DFT results

- gas-phase ion-pair formation e⁻ + 1,4-C6H4(NH2)2 → C6H7N2⁺ (SMILES [NH]c1ccc(N)cc1) + H⁻ + e⁻, parent molecule: 1,4-diaminobenzene: CCSD(T)//ωB97X-D3(BJ) (remark: not checked against measurements) thermochemical threshold energy at 0 K 9.51 eV
- gas-phase dissociative ionization e⁻ + InMe2(NH3) → InMe(NH3) + CH3⁺ + 2 e⁻: B2GP-PLYP-D3(BJ)//ωB97X-D3(BJ) (remark: not checked against measurements) thermochemical threshold energy at 0 K 10.93 eV
- the gas-phase ion-pair formation e⁻ + V(CF3)Cl3 → V(CF3)Cl2⁺ (rearranged) + Cl⁻ + e⁻: r2SCAN-D4//ωB97X-D3(BJ) (remark: not checked against measurements) thermochemical threshold energy at 0 K 7.64 eV
- the gas-phase dissociative electron attachment e⁻ + Sn(tBu)(NMe2)2 → Sn(NMe2)2 + tBu⁻: r2SCAN-D4//ωB97X-D3(BJ) (remark: not checked against measurements) thermochemical threshold energy at 0 K 0.70 eV
- gas-phase dissociative ionization e⁻ + Ni(acac) → Ni⁺ + acac + 2 e⁻, acac: acetylacetonato: r2SCAN-D4//ωB97X-D3(BJ) (remark: not checked against measurements) thermochemical threshold energy at 0 K 12.40 eV
- gas-phase ion-pair formation e⁻ + TeH(SMe) → Te(SMe)⁺ + H⁻ + e⁻: PBE0-D3(BJ)//ωB97X-D3(BJ) (remark: not checked against measurements; a ground state's spin is unsure) thermochemical threshold energy at 0 K 10.01 eV
- gas-phase ion-pair dissociation e⁻ + SiCl(NCO) → Si(NCO)⁺ + Cl⁻ + e⁻: PBE0-D3(BJ)//ωB97X-D3(BJ) (remark: not checked against measurements) thermochemical threshold energy at 0 K 7.92 eV
- the gas-phase dissociative electron attachment e⁻ + SnCl3(NHtBu) → SnCl3⁻ + NHtBu: ωB97M-V//ωB97X-D3(BJ) (remark: not checked against measurements) thermochemical threshold energy at 0 K -1.20 eV